First-principles data

ωB97M-V without VV10//ωB97X-D3(BJ) run on gaseous CrOCl4, name: tetrachlorooxochromium (remark: spin-contaminated) finished: μ = 1.93 D
r2SCAN on HSE06 geometries run on cubic diamond (carbon), native C interstitial (Cᵢ), charge -1, spin 1/2, about C2v symmetry, nucleus: C with 4 C at 1.52 to 1.55 Å, 2.45 Å from the atom with the most spin, mean of 2 alike finished: spin density integrated over the atom's Voronoi cell = 0.004 electrons
r2SCAN + transition-state theory with a kT/h prefactor run on regular Si-O bond near the interface of SiO2 on the polar faces of GaN, 1.3 Å into the amorphous SiO2 from interface 1, the Ga face, (0001), of GaN against SiO2, total charge 0, reaction: among the atoms of Si-O + H2, a step that breaks Ga-O and H-H and forms Ga-H and O-H (remark: one path at one site in one model; a more direct path may be much lower; not checked against measurements) finished: lg(kf/s⁻¹), ZPE-corrected, at 125 °C = -21.1, lg(kf/s⁻¹), ZPE-corrected, at 400 °C = -7.0, log10(k_reverse [s⁻¹]) at 125 °C, incl. ZPE = -16.4, log10(k_reverse [s⁻¹]) at 400 °C, incl. ZPE = -4.2
LDA run on antipolar orthorhombic (Pbca) ZrO2 with Y on 6.25% of the cation sites, Ti on 3.12% of the cation sites and compensating vacancies on 1.56% of the O sites, stress-free, one quasi-random Zr29Y2TiO63 cell (remark: not checked against measurements) finished: smallest pseudocubic lattice constant = 5.010 angstrom, intermediate-length cell edge in the pseudocubic setting = 5.031 angstrom, longest pseudocubic axis = 5.215 angstrom
transition-state theory on HSE06-D3(BJ)//r2SCAN+rVV10 run on methyl-terminated amorphous SiO₂ with residual OH (2.8 Si-CH₃ and 1.4 OH per nm²), a model of SiOCH, reaction O-[C3H9Si]* + Ru(EtCp)2 → O-Ru(EtCp)* + [C3H9Si]EtCp (Ru(EtCp)2 = bis(ethylcyclopentadienyl)ruthenium) at a full inhibitor layer of hexamethyldisilazane (bound by SiMe3(NHSiMe3) + H* → SiC3H9* + SiC3H11N; 0.7 per nm²), surface cell area 1.45 nm², p = 10 Pa (remark: not checked against measurements; from a constrained structure, not a true saddle; one patch of a glass that a learned potential made; the slab may have a lower form; with estimated vibrations) finished: log10 k_fwd (k_fwd in s⁻¹, adsorbed reactant) at 250 °C = -31.1
rev-vdW-DF2 on r2SCAN+rVV10 geometries run on one O atom on free-standing monolayer h-BN with a single N vacancy, the relaxed defect's two sides differ, and one is called the upper (remark: r2SCAN+rVV10 missed the one such barrier measured; only between two bound sites, not for getting free; leaving the opening costs more; partly strain, at r2SCAN+rVV10's lattice constant) finished: barrier to pass through the sheet from where it lands (from above) = 0.13 eV, barrier to pass through the sheet from where it lands (from below) = 0.13 eV
RPBE on rescaled r2SCAN geometries run on titanium (P6₃/mmc), bound vacancy–oxygen pair, vacancies in thermal equilibrium, O₂ partial pressure of 1 bar, neglecting compound formation (remark: not checked against measurements; a site further from the vacancy may bind it more; beyond the dilute limit, so only a formal value) finished: log₁₀ ceq (dissolved O atoms per host atom, T = 100 °C) = 37.3, log₁₀ ceq (dissolved O atoms per host atom, T = 400 °C) = 18.9, log₁₀ ceq (dissolved O atoms per host atom, T = 800 °C) = 10.5
r2SCAN+rVV10 run on fluorinated (111) surface of cubic bixbyite In₂O₃, 3.4 F atoms/nm², reaction In* + 3 F* + CH4(g) → In vacancy + InF2(CH3)(g) + HF(g) at a top In atom (originally bonded to 3 O and 3 F), in-plane supercell area: 1.78 nm2 (remark: this method missed its lab check on which materials etch) finished: overall reaction energy, normalized per atom removed = 7.07 eV
rev-vdW-DF2 on r2SCAN+rVV10 geometries run on hybrid organosilica glass (SiCOH) with CH₂ substituted for one in four bridging oxygens (simulation cell Si₃₂C₁₆O₄₈H₃₂), one H2 molecule, lowest-energy site in one cell, centered 2.91 Å from the nearest atom of the pristine glass, shortest H–H contact 2.79 Å (remark: not checked against measurements; the glass is a bond-switching model) finished: ΔE_sol (free gas → dissolved state, negative if exothermic) = -0.15 eV
r2SCAN+rVV10 run on EtSH adsorbed on bare Rh(111), coverage 1.01 per nm², intact (remark: at best metastable, as a reacted form is lower in r2SCAN+rVV10) finished: slab deformation energy = 0.16 eV, distortion energy of the adsorbate, E_dist,ads = 0.03 eV, ΔE_int of the deformed adsorbate and slab = -2.00 eV, E_ads,nl (nonlocal dispersion part of the adsorption energy) = -0.42 eV
LAK on r2SCAN geometries run on In-Zn-O in the amorphous phase (In:Zn at. ratio 1:1), Zn atom (bonded to 4 O; to 5 O without the defect; 3.23 Å from the defect) at an O vacancy holding one H (charge +1; as H on metal; the missing O was bonded to 3 In and 1 Zn; nearest metals In at 2.0 Å, In at 2.3 Å, In at 2.5 Å, Zn at 2.6 Å and Zn at 2.6 Å) (remark: such values missed their lab check; a learned potential made the glass) finished: ⁶⁷Zn C_Q = -21.4 MHz
B3LYP-D4/C-PCM with no outer waters run on [Cu(C₃H₄N₂)(H₂O)₃]⁺(aq), roughly seesaw, singlet, ligand bound by 1 ring N, protonated at ring N; ligand, in any protonation state: pyrazole finished: O–H distance for the bond involving the most positive hydrogen atom = 0.971 angstrom, ZPVE = 377.0 kJ/mol, coordination number of Cu = 4
scalar-relativistic PBE0 run on free pair of neutral nickel and rubidium atoms, head-on impact, CM-frame energies, lowest electronic state obtained (remark: not checked against measurements) finished: distance of closest approach at 1000 eV = 0.587 angstrom, distance of closest approach at 3000 eV = 0.4081 angstrom
RPBE run on platinum dialuminide (Fm3̄m), CaF2-type, under uniaxial tensile stress along [110] finished: Cauchy stress at 1% tensile strain = 1.16 GPa, Cauchy stress at 2.5% tensile strain = 3.03 GPa, Cauchy stress at 5% tensile strain = 6.50 GPa, Cauchy stress at 7.5% tensile strain = 10.2 GPa, Cauchy stress at 10% tensile strain = 13.5 GPa, Cauchy stress at 12.5% tensile strain = 16.2 GPa
r2SCAN run on interstitial N in a stack of amorphous SiO2 between W(110) electrodes with 1.8 more O per nm², 1.3 Å from the electrode's outer plane at interface 1, 8.8×10¹³ per cm² (remark: one site in one model; not checked against measurements) finished: defect formation energy, EF set by the metal electrode, μ from the total energy of the N₂ molecule = -1.71 eV
rev-vdW-DF2 run on Y adsorbed on free-standing single-layer h-BN (remark: a further charge may be stable) finished: lowest-energy charge state for a mid-gap Fermi level = 0.00 e